First-principles data

clean (100) surface of TiN, F atom (bonded to C; one of 4 alike) of intact adsorbed hexafluorobutadiene, coverage 0.86 per nm²; r²SCAN+rVV10 (remark: partly dissociated, with a bond stretched by over 18%; at best metastable, as a reacted form is lower); bond length F-C: 1.37 Å; height above the adsorbate-free surface's top heavy atom: 2.6 Å
SiGe (F-43m) with P on 3.7% of the Si sites (8.7×10²⁰ cm⁻³), ordered alloy, periodic array of neutral dopants, at the undoped r2SCAN lattice, no spin-orbit coupling; LAK on r²SCAN geometries (remark: the same calculation in HSE06 missed its lab check); calculated change in the band gap on doping (between the host-like band edges): 0.003 eV
the gas-phase dissociative electron attachment e⁻ + ZnEt(SH) → Zn(SH)⁻ + C2H5; ωB97M-V//ωB97X-D3(BJ) (remark: not checked against measurements); thermochemical threshold energy at 0 K: 1.12 eV
gas-phase reaction Ni(CO)3(PEt3) → Ni(CO)3 + PEt3; CCSD(T)//PBE0-D3(BJ) (remark: the program warned about an electronic state); bond dissociation enthalpy at 298 K: 163.0 kJ/mol
AsH(SH) + H⁻ channel of DEA to gaseous AsH2(SH); B2GP-PLYP-D3(BJ)//ωB97X-D3(BJ) (remark: not checked against measurements); thermochemical threshold energy at 0 K: 2.28 eV
pair of neutral Li and Y atoms in vacuum, lowest electronic state found, relative to the separate atoms; scalar-relativistic CCSD(T) (remark: not checked against measurements); interaction energy (0.8 Å apart): 73.23 eV; interaction energy (0.9 Å apart): 49.22 eV; interaction energy (1 Å apart): 33.18 eV; interaction energy (1.1 Å apart): 22.34 eV; interaction energy (1.2 Å apart): 15.08 eV; interaction energy (1.8 Å apart): 1.883 eV
tetragonal Hf2Pd (No. 139), r2SCAN structure; r²SCAN+SOC + Boltzmann transport with a constant mean free path (remark: not checked against measurements); transverse orbital magnetoresistance Δρ/ρ (averaged over three axes, with field times mean free path at 100 T nm): 0.50 %; transverse orbital magnetoresistance Δρ/ρ (averaged over three axes, with field times mean free path at 1000 T nm): 20 %; longitudinal orbital magnetoresistance Δρ/ρ (averaged over three axes, with field times mean free path at 100 T nm): 0.24 %; longitudinal orbital magnetoresistance Δρ/ρ (averaged over three axes, with field times mean free path at 1000 T nm): 11 %
amorphous In-Zn oxide (In:Zn = 1:3), Zn atom (bonded to 5 O at 1.92 to 2.33 Å), defect-free, quenched sample 3; r²SCAN with semicore states (remark: such values missed their lab check; a learned potential made the glass); quadrupole coupling C_Q of ⁶⁷Zn: 18.4 MHz
low quartz (O2Si), missing Si atom, charge 0, atom: Si with 4 O at 1.61 to 1.68 Å, 1.4 Å from the defect; PBEsol ΔSCF on r²SCAN geometries (remark: such values missed their lab check; the frozen core may make Si's shifts 10 to 20% too large); core-level Si 2p binding-energy shift (relative to the perfect crystal): 0.44 eV
HCHO adsorbed on Si-terminated IrSi(011) (axes b < a < c); rev-vdW-DF2 (remark: this method missed its lab check); adsorption energy (negative if bound): -1.84 eV; formation energy (against CH4(g), H2O(g) and H2(g)): 0.50 eV
tetragonal Rh2Si2Y (No. 139); r²SCAN + Boltzmann transport (remark: this method missed its lab check); electron mean free path at 295 K, as ρλ over the phonon-limited resistivity (along a): 7.51 nm; electron mean free path at 295 K, as ρλ over the phonon-limited resistivity (along c): 9.50 nm; current-weighted electron mean free path at 295 K (along a): 9.40 nm; current-weighted electron mean free path at 295 K (along c): 10.3 nm
free-standing 2H-WSe2 monolayer with an adsorbed Cr atom; rev-vdW-DF2 (remark: not checked against measurements); binding energy of the free neutral atom to the sheet (positive if bound): 0.90 eV
gaseous ZrCp(NH2)3, name: triamido(cyclopentadienyl)zirconium; binary-encounter-Bethe (BEB) theory on Hartree-Fock orbitals with an ωB97M-V threshold (remark: not checked against measurements; Hartree-Fock's electronic state may differ from DFT's); peak total electron-impact ionization cross section: 22.7 Å²; electron energy at the peak of the ionization cross section: 76 eV
Hhfac adsorbed on Ir(211), Hhfac: hexafluoroacetylacetone (enol); r²SCAN+rVV10//rev-vdW-DF2 (remark: the same calculation in rev-vdW-DF2 missed its lab check on binding energies); harmonic free energy of adsorption at 10 Pa (200 °C): -1.56 eV; harmonic free energy of adsorption at 10 Pa (300 °C): -1.26 eV; harmonic free energy of adsorption at 10 Pa (400 °C): -0.95 eV
chlorotrimethylsilane on the clean Ti(0001) surface, coverage 0.84 per nm², intact; rev-vdW-DF2 (remark: the same calculation in r2SCAN+rVV10 missed its lab check; the program warned about an electronic state; at best metastable, as a reacted form is lower in r2SCAN+rVV10); adsorption energy (negative if bound): -0.85 eV
Pt(111) with 0.9×10¹⁴ cm⁻² F adsorbed on the terrace, etch step *PtF5 + *F → PtF6(g) (the Pt is an adatom, and takes F from the terrace), 1.07 nm² cell; rev-vdW-DF2//r²SCAN+rVV10 (remark: not checked against measurements; its electronic state is in doubt; other bonds change too); reaction energy (to the adsorbed products, before desorption): 0.11 eV
fluorinated (-111) facet of m-HfO2 carrying 18.3 F per square nanometre, reaction Hf(CH3CN)2* + 4 F* → Hf vacancy + HfF4(CH3CN)2(g) at a top Hf atom (originally bonded to already come out onto the surface, 6.3 Å from its site, and has 6 F), in a rebuilt form of the surface, 1.31 nm² cell; rev-vdW-DF2//r²SCAN+rVV10 (remark: not checked against measurements; the surface has many rebuilt forms, and lower ones may exist; the surface is metastable, as it has a lower form); desorption energy of the etch product: 3.56 eV
orthorhombic Al3Ni (No. 62), Ni-on-Al antisite defect, the 4c Al site; r²SCAN + dilute-defect thermodynamics (remark: not checked against measurements); effective formation energy at low temperature (stoichiometric crystal): 1.51 eV
an isolated pair of neutral Ba and Au atoms, lowest electronic state found, relative to the separate atoms; scalar-relativistic Hartree-Fock (remark: not checked against measurements); interaction energy (1.5 Å apart): 41.90 eV; interaction energy (1.6 Å apart): 27.97 eV; interaction energy (1.8 Å apart): 12.47 eV; interaction energy (2 Å apart): 5.380 eV; interaction energy (2.2 Å apart): 1.946 eV; interaction energy (2.4 Å apart): 0.169 eV
amorphous-phase InGaZnO4, Ga atom (bonded to 4 O; 3.30 Å from the defect) at an O vacancy holding one H (charge +1; as H on metal; the missing O was bonded to 1 Ga and 2 Zn; nearest metals Ga at 1.7 Å, Zn at 2.2 Å, Zn at 2.3 Å, Ga at 3.2 Å and Ga at 3.4 Å); HSE06 on r²SCAN geometries (remark: such values missed their lab check; a learned potential made the glass); quadrupole coupling C_Q of ⁷¹Ga: 25.0 MHz
one Au adatom on free-standing monolayer 1H-MoS2 with a 21.8° pentagon-heptagon tilt boundary containing Mo-Mo bonds; RPBE on r²SCAN+rVV10 geometries (remark: the same calculation in r2SCAN+rVV10 missed its lab check); binding energy (at its deepest site, against the free atom, positive if bound): 1.34 eV; energy relative to the free atom (at the transition state for passing through): 1.15 eV; energy relative to an adatom on the pristine sheet (at its deepest site): -1.01 eV; energy relative to an adatom on the pristine sheet (at the transition state for passing through): 1.48 eV
gaseous MnS2, name: manganese disulfide; ωB97X-D3(BJ); harmonic wavenumber (mode 1 of 4 in ascending order): 62 cm-1; harmonic wavenumber (mode 2 of 4 in ascending order): 63 cm-1; harmonic wavenumber (mode 3 of 4 in ascending order): 307 cm-1; harmonic wavenumber (mode 4 of 4 in ascending order): 462 cm-1
bare anatase TiO2(101), etch step CF4(g) → CF3 (on 1 O) + F (on 1 Ti) (CF4 breaking its C-F bond), 1.16 nm² cell; RPBE//r²SCAN+rVV10 (remark: not checked against measurements); activation barrier (from the adsorbed state): 2.54 eV; transition-state energy (relative to the separated reactants): 2.71 eV; reverse barrier: 3.12 eV; overall barrier (largest rise from any state to a later one): 2.71 eV
the gas-phase ion-pair formation e⁻ + ZrCpCl → ZrCp⁺ + Cl⁻ + e⁻; r²SCAN-D4//ωB97X-D3(BJ) (remark: not checked against measurements); thermochemical threshold energy at 0 K: 7.47 eV
wurtzite Al0.75Sc0.25N alloyed with Gd at 4.17% of the cation sites, stress-free, one quasi-random Al34Sc12Gd2N48 cell; HSE06 (remark: this method missed its lab check; 4f levels left out); calculated band gap (counting any defect levels): 4.64 eV
amorphous In-Ga-Zn-O (In:Ga:Zn = 2:3:1), Ga atom (with a share of the trapped electrons; neighbours O at 1.90, 1.93 and 1.98 Å; nearest metal Ga at 2.40 Å; 2.52 Å from the defect) at interstitial H (charge -1; as a hydroxyl; nearest metals Zn at 2.5 Å, Ga at 2.5 Å, Ga at 2.6 Å, Ga at 2.8 Å and Ga at 3.2 Å); LAK ΔSCF on r²SCAN geometries (remark: not checked against measurements; a learned potential made the glass; metals trap two of the electrons, and in HSE06 such forms are almost never as stable as charge +1; without the cell's charged background, about 0.2 eV higher per unit of positive charge); core-level Ga 2p binding-energy shift (relative to its element's mean in the defect-free film): -0.30 eV
Al2O3 film on the Al0.25Ga0.75N(0001) substrate, Ga atom (bonded to 3 N at 2.02 to 2.04 Å and 1 Al at 2.61 Å; 1.5 Å from the defect's centre; 0.7 Å into the Al0.25Ga0.75N from the interface at the Ga face (0001) of Al0.25Ga0.75N) at an O vacancy (charge 0; 0.8 Å into the amorphous Al2O3 from the interface at the Ga face (0001) of Al0.25Ga0.75N) in a stack; HSE06 ΔSCF (remark: atoms' shifts narrowly missed their lab check; one small model of the interface; the glass has partly ordered); core-level Ga 2p binding-energy shift (relative to the same atom without the defect): -0.54 eV
Ru substituting for one Al atom at a depth of 2.7 Å in Al-terminated γ-TiAl(110), indices of the four-atom cell; BEEF-vdW on rescaled rev-vdW-DF2 geometries (remark: the same calculation in rev-vdW-DF2 missed its lab check on pure metals); substitution energy (Ru taken from solid Ru, Al returned to solid Al): -0.17 eV; segregation energy (from the like site 5.5 Å deep, negative if this site is favored): 0.00 eV
dissociation of adsorbed CH3CCH into adsorbed CH2CCH and H on Rh(211); r²SCAN+rVV10//rev-vdW-DF2 (remark: the same calculation in rev-vdW-DF2 missed its lab check; the slab's lower magnetic state isn't used); activation barrier from the adsorbed reactant: 0.56 eV; energy of the transition state relative to the gas-phase reactant: -2.91 eV
e + HfFCl → F + HfCl+ + 2e (dissociative ionization, gas phase); r²SCAN-D4//ωB97X-D3(BJ) (remark: not checked against measurements); thermochemical threshold energy at 0 K: 13.81 eV
bare NiAl(110), Co atom (bonded to 7 C, and to Al of the surface) of intact adsorbed CoCp(CO)2, coverage 1.08 per nm²; r²SCAN on r²SCAN+rVV10 geometries; Bader charge of Co (ground state): 0.25 e; Bader charge of Co (with the core hole, counting its charge): 0.22 e; adsorbate's gain of Bader electrons with the core hole (which overstates the charge transfer): 0.94
clean (110) surface of molybdenum, reaction MoO2Cl2 → MoOCl2* + O* at a full inhibitor layer of butanal (bound by butanal → C4H7O* + ½ H2; 5.9 per nm²), less one molecule per cell,, 1.54 nm² cell, gas at 10 Pa; transition-state theory on optB88-vdW//r²SCAN+rVV10 (remark: not checked against measurements; a higher saddle may lie on the way; the adsorbed precursor is ionized, so this holds only at about one per cell; the inhibitors move aside, over an unknown barrier; with estimated vibrations); log10 of the net rate per site in s⁻¹, ignoring competing reactions (250 °C): 4.2; log10 of the net rate per site in s⁻¹, ignoring competing reactions (400 °C): 4.2; log10 of the net rate per site in s⁻¹, ignoring competing reactions (550 °C): 3.7